Computed values

rev-vdW-DF2//r²SCAN+rVV10 predicts that the reaction N(surface) + 2 H2O(g) → 2 O(surface) + NH3(g) + 1/2 H2(g) on ZrN(100) from a bare start, with 4.8 N per nm² substituted, each by 2 O (cell area 0.84 nm²) (remark: not checked against measurements; a rebuilt layer, which a real surface needn't reach) has a ΔE_r averaged over coverage from 0 to this value of -2.21 eV and an incremental reaction energy, averaged from 2.4 per nm² up to this coverage of -2.58 eV.
RPBE//r²SCAN+rVV10 gives the reaction HBr(g) → HBr(surface, split or whole) on HBr-covered rutile GeO2(110) (0.9 HBr/nm², initially bare) (cell area 1.07 nm²) (remark: not checked against measurements; sensitive to the slab's thickness) a ΔE_r averaged over coverage from 0 to this value of -0.98 eV.
r²SCAN+rVV10 predicts that the reaction F(g) → F(surface) on bare Ag(100) following fluorine adsorption, 0.8 × 10¹⁴ cm⁻² F added (cell area 1.33 nm²) (remark: this method missed its lab check) has a ΔE_r averaged over coverage from 0 to this value of -3.91 eV.
r²SCAN+rVV10 predicts that the reaction S(g) → S(surface) on bare Cu(100) following sulfur adsorption, 1.0 × 10¹⁴ cm⁻² S added (cell area 1.01 nm²) (remark: this method missed its lab check) has a ΔE_r averaged over coverage from 0 to this value of -5.29 eV.
r²SCAN+rVV10 gives the reaction HCl(g) → Cl(surface) + 1/2 H2(g) on bare Pd(111) following chlorine adsorption, 15.3 × 10¹⁴ cm⁻² Cl added (cell area 0.79 nm²) (remark: this method missed its lab check; a rebuilt layer, which a real surface needn't reach; its electronic state is in doubt; r2SCAN+rVV10's magnetism here may be an artefact) a ΔE_r averaged over coverage from 0 to this value of -0.32 eV.
rev-vdW-DF2//r²SCAN+rVV10 predicts that the reaction HCl(g) → Cl(surface) + 1/2 H2(g) on bare Ru(10-10) following chlorine adsorption, 6.5 × 10¹⁴ cm⁻² Cl added (cell area 0.92 nm²) (remark: r2SCAN+rVV10 missed its lab check; r2SCAN+rVV10's magnetism here may be an artefact) has a ΔE_r averaged over coverage from 0 to this value of -1.60 eV.
r²SCAN+rVV10 predicts that the reaction 1/2 F2(g) → F(surface) on F adsorbed on clean Si(111)-2×2 (adatom and rest-atom structure), 1.3 atoms/nm² (cell area 1.53 nm²) (remark: this method missed its lab check on metals) has a ΔE_r averaged over coverage from 0 to this value of -4.80 eV.
RPBE//r²SCAN+rVV10 predicts that the reaction Cl(g) → Cl(surface) on bare AlN(10-10) following chlorine adsorption, 8.6 × 10¹⁴ cm⁻² Cl added (cell area 0.93 nm²) (remark: not checked against measurements; a rebuilt layer, which a real surface needn't reach) has a ΔE_r averaged over coverage from 0 to this value of -2.75 eV.
HSE06//r²SCAN+rVV10 predicts that the reaction OH(surface) + 1/2 Cl2(g) → Cl(surface) + 1/2 O2(g) + 1/2 H2(g) on hydroxylated monoclinic ZrO2 (001) slab, 7.5 bridging OH per nm², 3.7 OH per nm² replaced by Cl (cell area 1.07 nm²) (remark: not checked against measurements) has a ΔE_r averaged over coverage from 0 to this value of 1.60 eV.
r²SCAN+rVV10 predicts that the reaction Br(g) → Br(surface) on bare Al(100) following bromine adsorption, 3.1 × 10¹⁴ cm⁻² Br added (cell area 1.27 nm²) (remark: this method missed its lab check; a rebuilt layer, which a real surface needn't reach) has a ΔE_r averaged over coverage from 0 to this value of -3.21 eV.
rev-vdW-DF2//r²SCAN+rVV10 predicts that the reaction 1/2 S2(g) → S(surface) on rearranged form of bare C54-TiSi2(001), after adsorbing 0.6 S per nm² (1.57 nm² cell) (remark: not checked against measurements; a rebuilt layer, which a real surface needn't reach) has a ΔE_r averaged over coverage from 0 to this value of -2.87 eV.
RPBE//r²SCAN+rVV10 gives the reaction O(surface) + 2 HF(g) → 2 F(surface) + H2O(g) on SrO-terminated tetragonal SrTiO3(001), initially bare, with 9.9 O per nm² each replaced by 2 F (cell area 1.21 nm²) (remark: not checked against measurements; a rebuilt layer, which a real surface needn't reach) a ΔE_r averaged over coverage from 0 to this value of -2.30 eV and an incremental reaction energy, averaged from 7.4 per nm² up to this coverage of -2.32 eV.
RPBE//r²SCAN+rVV10 gives the reaction H(surface) + HI(g) → I(surface) + H2(g) on 4H-SiC(000-1) with each top C singly capped by H, 1.0 H per nm² of which are replaced by I (cell area 0.98 nm²) (remark: r2SCAN+rVV10 missed its lab check on metals; on the hexagonally stacked one of this polytype's two terraces) a ΔE_r averaged over coverage from 0 to this value of 0.68 eV.
rev-vdW-DF2//r²SCAN+rVV10 gives the reaction HBr(g) → HBr(surface, split or whole) on initially bare α-Al2O3(1-102), after adsorbing 8.2 HBr per nm² (1.22 nm² cell) (remark: not checked against measurements; a rebuilt layer, which a real surface needn't reach) a ΔE_r averaged over coverage from 0 to this value of -1.28 eV and an incremental reaction energy, averaged from 6.6 per nm² up to this coverage of -0.22 eV.
HSE06//r²SCAN+rVV10 predicts that the reaction HBr(g) → Br(surface) + 1/2 H2(g) on bare InP(110) following bromine adsorption, 4.1 × 10¹⁴ cm⁻² Br added (cell area 1.47 nm²) (remark: r2SCAN+rVV10 missed its lab check on metals; a rebuilt layer, which a real surface needn't reach) has a ΔE_r averaged over coverage from 0 to this value of -0.99 eV.
r²SCAN+rVV10 gives the reaction O(surface) + H2S(g) → S(surface) + H2O(g) on initially bare rutile TiO2(110), after replacing 5.2 O per nm² by S (cell area 1.15 nm²) (remark: not checked against measurements; sensitive to the slab's thickness) a ΔE_r averaged over coverage from 0 to this value of 0.66 eV and an incremental reaction energy, averaged from 3.5 per nm² up to this coverage of 0.75 eV.
rev-vdW-DF2//r²SCAN+rVV10 predicts that the reaction N(surface) + 3 HF(g) → 3 F(surface) + NH3(g) on initially clean (100) surface of cubic TaN after 2.6 N per nm² were each replaced by 3 F (cell area 0.77 nm²) (remark: not checked against measurements; r2SCAN+rVV10's magnetism here may be an artefact; the starting surface has a lower form) has an incremental reaction energy, averaged from 1.3 per nm² up to this coverage of -4.20 eV.
rev-vdW-DF2//r²SCAN+rVV10 gives the reaction H(g) → H(surface) on bare NbN(100) following hydrogen adsorption, 10.3 × 10¹⁴ cm⁻² H added (cell area 0.78 nm²) (remark: not checked against measurements; a rebuilt layer, which a real surface needn't reach) a ΔE_r averaged over coverage from 0 to this value of -2.49 eV.
r²SCAN+rVV10 gives the reaction S(g) → S(surface) on initially bare Ir(100), after adsorbing 6.8 S per nm² (1.18 nm² cell) (remark: this method missed its lab check) a ΔE_r averaged over coverage from 0 to this value of -6.01 eV.
rev-vdW-DF2//r²SCAN+rVV10 gives the reaction H(g) → H(surface) on bare Mo(100) following hydrogen adsorption, 2.5 × 10¹⁴ cm⁻² H added (cell area 0.79 nm²) (remark: r2SCAN+rVV10 missed its lab check; r2SCAN+rVV10's magnetism here may be an artefact) a ΔE_r averaged over coverage from 0 to this value of -3.17 eV.
r²SCAN+rVV10 gives the reaction I(g) → I(surface) on initially bare Nb(110), after adsorbing 9.8 I per nm² (0.92 nm² cell) (remark: this method missed its lab check; a rebuilt layer, which a real surface needn't reach) a ΔE_r averaged over coverage from 0 to this value of -3.24 eV.
RPBE//r²SCAN+rVV10 gives the reaction F(g) → F(surface) on bare Rh(100) following fluorine adsorption, 3.5 × 10¹⁴ cm⁻² F added (cell area 1.15 nm²) (remark: r2SCAN+rVV10 missed its lab check) a ΔE_r averaged over coverage from 0 to this value of -3.44 eV.
RPBE//r²SCAN+rVV10 gives the reaction NH2(surface) + HCl(g) → Cl(surface) + NH3(g) on β-Si3N4(10-10) with 4.5 NH2 and 4.5 NH per nm², after replacing 0.8 NH2 per nm² by Cl (1.32 nm² cell) (remark: not checked against measurements) a ΔE_r averaged over coverage from 0 to this value of -0.36 eV.
r²SCAN+rVV10 predicts that the reaction HI(g) → I(surface) + 1/2 H2(g) on bare W(110) following iodine adsorption, 1.2 × 10¹⁴ cm⁻² I added (cell area 0.85 nm²) (remark: this method missed its lab check) has a ΔE_r averaged over coverage from 0 to this value of -2.71 eV.
rev-vdW-DF2//r²SCAN+rVV10 predicts that the reaction O(surface) + F2(g) → 2 F(surface) + 1/2 O2(g) on α-quartz SiO2(0001) with 9.7 F per nm², after replacing 0.7 O per nm² by 2 F each (1.44 nm² cell) (remark: not checked against measurements) has a ΔE_r averaged over coverage from 0 to this value of -3.64 eV.
rev-vdW-DF2//r²SCAN+rVV10 gives the reaction 1/2 H2(g) → H(surface) on diamond(111), with one H on each top C atom, after adsorbing 13.7 H per nm² (cell area 0.88 nm²) (remark: r2SCAN+rVV10 missed its lab check on metals; a rebuilt layer, which a real surface needn't reach) a ΔE_r averaged over coverage from 0 to this value of 0.21 eV and an incremental reaction energy, averaged from 9.1 per nm² up to this coverage of -0.15 eV.
rev-vdW-DF2//r²SCAN+rVV10 gives the reaction OH(surface) + HCl(g) → Cl(surface) + H2O(g) on reconstructed hydroxylated hexagonal La2O3(0001) (OH-terminated) with 2.5 OH/nm² replaced by Cl (cell area 1.20 nm²) (remark: not checked against measurements; a rebuilt layer, which a real surface needn't reach) an incremental reaction energy, averaged from 0.8 per nm² up to this coverage of -0.97 eV.
rev-vdW-DF2//r²SCAN+rVV10 gives the reaction H2S(g) → S(surface) + H2(g) on S/NiSi(010) (coverage 3.5 atoms nm⁻², clean starting surface, Pnma cell with b shortest) (cell area 1.13 nm²) (remark: not checked against measurements; a rebuilt layer, which a real surface needn't reach; the starting surface has a lower form) a ΔE_r averaged over coverage from 0 to this value of -1.87 eV.
HSE06//r²SCAN+rVV10 gives the reaction HCl(g) → Cl(surface) + 1/2 H2(g) on 6.5 Cl atoms nm⁻² on initially bare Si0.5Ge0.5(100) with p(2×2) buckled dimers (cell area 1.23 nm²) (remark: r2SCAN+rVV10 missed its lab check on metals; one random arrangement of the alloy) a ΔE_r averaged over coverage from 0 to this value of -1.36 eV.
HSE06//r²SCAN+rVV10 gives the reaction O(surface) + F2(g) → 2 F(surface) + 1/2 O2(g) on fluorinated monoclinic HfO2(001), with 7.6 bridging F per nm², after replacing 2.8 O per nm² by 2 F each (1.05 nm² cell) (remark: not checked against measurements; a rebuilt layer, which a real surface needn't reach; the starting surface has a lower form) a ΔE_r averaged over coverage from 0 to this value of -4.81 eV.
r²SCAN+rVV10 predicts that the reaction 1/2 H2(g) → H(surface) on H-covered rutile SnO2(110) at 14.0 H/nm², starting from the bare surface (cell area 1.29 nm²) (remark: not checked against measurements; a rebuilt layer, which a real surface needn't reach; electrons probably enter the slab's conduction band, so it's sensitive to the cell and method; sensitive to the slab's thickness) has a ΔE_r averaged over coverage from 0 to this value of -0.37 eV and an incremental reaction energy, averaged from 9.3 per nm² up to this coverage of -0.01 eV.
HSE06//r²SCAN+rVV10 predicts that the reaction HCl(g) → HCl(surface, split or whole) on initially clean monoclinic WO3(001) with 3.7 HCl per nm² adsorbed (cell area 1.08 nm²) (remark: not checked against measurements) has a ΔE_r averaged over coverage from 0 to this value of -0.43 eV and an incremental reaction energy, averaged from 2.8 per nm² up to this coverage of -0.37 eV.